First-principles data

Zn4Ca5Sr [P4/mmm] by r2SCAN meta-GGA → lightness in the CIE L*a*b* color space 81, color coordinate a* 1, CIELAB b* (+ yellow, − blue) 5, CIE 1976 a,b chroma 5